| Formula | Symmetry | Case | Theory | Result |
|---|---|---|---|---|
| CoGe2PdSi2 | R3m | point defect Sn_Si (4-fold site), site fraction 1/8 | optB86b-vdW | electronic density of states near the Fermi level (within about 0.4 eV) 0.342 states/eV per atom |
| antiperovskite AlCCe3 | - | point defect Sn_Al, site fraction 1/8 | HSE06 | electronic density of states near the Fermi level (within about 0.4 eV) 0.518 states/eV per atom; degree of spin polarisation around EF 11.17 %; total magnetization of the cell 24.53 Bohr magnetons; largest on-site spin moment 0.896 Bohr magnetons |
| NiPt3 | P-6m2 | neutral point defect V_Pt (next to 3 Ni and 9 Pt), supercell of 36 atoms | HSE06 | electronic density of states near the Fermi level (within about 0.4 eV) 0.519 states/eV per atom; degree of spin polarisation around EF 0.12 %; largest on-site spin moment 1.428 Bohr magnetons |
| HfNb3Rh12 | Im-3m | - | PBEsol | electronic density of states near the Fermi level (within about 0.4 eV) 0.672 states/eV per atom; enthalpy of mixing ΔH_mix from the Pm-3m end members NbRh3 and HfRh3 -9.355 meV per atom |